P substituting for Si, plus added H, near the SiO2/Si(001) interface in structural model 3, 3.4 Å from interface 1 on the Si side; HSE (remark: one site in one model); net spin moment of the cell at charge +2 0.00 μB
CHOH adsorbed on Mo(110) precovered with 2.9 (CH3)3CN per nm², 1.75 nm² cell; rev-vdW-DF2 (remark: this method missed its lab check on clean surfaces; an adsorbed state may be short-lived; the clean surface's cell may differ in width); ΔE_ads relative to the clean surface (positive = weaker adsorption) 0.21 eV
abstraction reaction Pt(CH3)2(CO)2 + OH → Pt(CH2)(CH3)(CO)2 + H2O in the gas phase; transition-state theory with Eckart tunneling on ωB97M-V//ωB97X-D3(BJ) (remark: not checked against measurements; overstated, as the saddle lies below the reactants); base-10 logarithm of the high-pressure-limit probability of reaction per collision at 100 °C -3.1; base-10 logarithm of the high-pressure-limit probability of reaction per collision at 200 °C -3.2; base-10 logarithm of the high-pressure-limit probability of reaction per collision at 300 °C -3.2; base-10 logarithm of the high-pressure-limit probability of reaction per collision at 400 °C -3.2
amorphous phase of As2Se3, reaction As-Se + NH3 → As-NH2 + H-Se of one molecule with one As-Se bond, attack at the As of one AsSe3 unit, 2.42 Å bond taken as typical, leaving Se shared by 2 As with a bridging angle of 100°; PBE0-D3(BJ) on r2SCAN+rVV10 geometries (remark: barely checked against measurements; a learned potential made the glass; probably about 0.2 eV too low, to judge by coupled cluster on molecules); energy of the transition state with respect to the separated reactants (free molecule and glass) 1.29 eV; ΔE‡ relative to the molecule's lowest minimum beside the bond 1.15 eV
the reaction TiF4* → TiF3* + F* on Al-terminated γ-TiAl(110) precovered with 8.8 CH3 per nm², 1.37 nm² cell; harmonic transition-state theory on RPBE//rev-vdW-DF2 (remark: the surface itself rearranges; the layer rearranges into a higher form than its reference, and a lower one may exist; the layer has a lower arrangement that the search missed; the barrier may be too high, as the path starts above the reactants' lowest state; the search may have missed a lower arrangement of the layer; may include a further rebuilding of the surface; the layer is metastable; may be too fast, as any rise to the separated fragments isn't counted; the reactant is unbound in this method, so this means little); log₁₀ of the forward rate constant kf (s⁻¹) at 200 °C -3.5; log₁₀ of the forward rate constant kf (s⁻¹) at 300 °C -0.6; log₁₀ of the forward rate constant kf (s⁻¹) at 400 °C 1.4
β-Si3N4(0001) with NH2 and NH coverages of 6.0 and 6.0 nm⁻², band of the Si-N stretch of NH2 bonded to Hf and Si (2 modes per cell) at the reacting site after the step N-HfCl(NH2)2* + NH3 → N-Hf(NH2)3* + HCl (earlier: HfCl4 binds at N-H and loses Cl as HCl, then NH3 replaces the grafted group's Cl with NH2, releasing HCl (twice)), slab model with a cell area of 1.5 nm²; r2SCAN+rVV10 (remark: such values missed their lab check in r2SCAN+rVV10; the product may have lower forms; less sure, as it couples to atoms that were held); intensity-weighted ⟨ν̃_harm⟩ 790 1/cm; ω_harm (D in place of H) 742 1/cm
bare Rh(111) surface, C atom (bonded to 3 H and C; one of 3 alike) of intact adsorbed dicobalt hexacarbonyl tert-butylacetylene, adsorbed at an areal density of 1.01/nm²; PBEsol ΔSCF on r2SCAN+rVV10 geometries (remark: not checked against measurements; partly dissociated, with a bond stretched by over 18%; at best metastable, as a reacted form is lower; a charge-transfer final state, so the main line may lie higher); core-level C 1s binding-energy shift (relative to C bonded to 3 H and C in gaseous CCTBA, after adding the adsorbate-free surface's work function) -1.18 eV
HfZrO4 (Pc), N on O's site next to Sr on Hf's site, an ordered alloy, in its lowest form at each charge; HSE (remark: not checked against measurements); relaxation volume (charge state +2, electron reservoir at the VBM) 18.3 Å^3; relaxation volume in charge state +2 with the Fermi level at the conduction band minimum 21.8 Å^3
bare θ-TaN(0001), ending in Ta, ordered monolayer of the carboxylic acid C13H26O2 (R-COOH → RCOO* + ½ H2, R = dodecyl), coverage 4.48 molecules nm⁻², 1 per surface cell; rev-vdW-DF2 (remark: not checked against measurements); work function of the bare surface 5.32 eV
NbAl3 (I4/mmm), D022 structure, in tension along [001], other stresses relaxed; r²SCAN; tensile Cauchy stress σ at a strain of 15% 28.5 GPa
amorphous phase of Al2SiO5, reaction Al-O + NH3 → Al-NH2 + H-O of one molecule with one Al-O bond, at one representative 1.8 Å Al–O bond, attacked Al coordinated by 4 O, leaving O by 1 Si and 2 Al at 92° and 138° to that bond; transition-state theory on r2SCAN+rVV10 (remark: not checked against measurements; a learned potential made the glass; other bonds change too; the search is unsure in glasses with a metal; rough, as the saddle's unstable mode wasn't resolved; no tunnelling or back reaction); log10 of the rate constant in s⁻¹ from the pre-reaction complex at 400 °C -7.9; lg r at 400 °C (reaction frequency r per bond in s⁻¹, gas uptake equilibrated at 1 bar) -16.1; log10 of the rate constant in s⁻¹ from the pre-reaction complex at 900 °C 0.9; lg r at 900 °C (reaction frequency r per bond in s⁻¹, gas uptake equilibrated at 1 bar) -7.3
Mg at the coincidence interface of Ir(111) with O-terminated α-quartz SiO2(0001), one solute atom per 0.83 nm², matched at 13:4 surface cells, rotated by 13.9°, SiO2 strained by -0.4% and -0.4%; r²SCAN (remark: not checked against measurements; an idealized interface, with no sites tried inside the SiO2; the partner has distorted; a lower, rearranged form isn't counted; the fracture surfaces are metastable; the bare oxygen-rich face may have a lower form); surface segregation energy, substitutional solute in bulk Ir to the Ir fracture surface, negative if bound -0.85 eV
Si adatom on Ni/Si-terminated δ-Ni2Si(001), bulk-terminated, minimum-surface-energy termination; GGA-PBEsol (remark: the same calculation in r2SCAN missed its lab check on pure metals' adatoms; its lowest form is Si on Ni's site plus Ni adatom; this ideal face wouldn't be stable in equilibrium); E_saddle (⊥ [010], relative to the unreconstructed defect) 0.77 eV
zincblende Al0.75Sc0.25N with 4.17% of the cations replaced by Ca and 4.17% of the anions by O, fully relaxed Al34Sc12Ca2N46O2 supercell, one special quasi-random structure; HSE06 on r2SCAN+rVV10 geometries (remark: not checked against measurements); relative energy (wurtzite phase = 0) 120.4 meV per formula unit
amorphous Ga-Zn mixed oxide with a molar Ga-to-Zn ratio of 1:2, nearest metal to an H on metal at an O vacancy holding one H (charge -1; with two electrons trapped on metals); HSE06 on r2SCAN geometries (remark: such values missed their lab check; a learned potential made the glass; some sites may ionize in a larger cell; some sites include a lasting rearrangement of the glass; most sites are probably less stable than at charge +1); largest magnitude of the ⁷¹Ga quadrupole coupling constant C_Q over 10 sites where the metal is Ga 29.0 MHz; ⁷¹Ga NMR C_Q magnitude spread (1σ, 10 sites where that atom is Ga) 6.3 MHz
(111) surface of iridium with 25% of its fcc hollows occupied by oxygen in a 2×2 superstructure, O atom (bonded to H and Si, and to Ir of the surface; donating an H bond to O) of intact adsorbed SiMe3(OH), adsorbed at an areal density of 0.98/nm²; RPBE ΔSCF on r2SCAN+rVV10 geometries (remark: its lab check passed, but had no case like this); O 1s core-level binding energy (CLBE, Fermi-level reference, aligned to one measured peak) 532.13 eV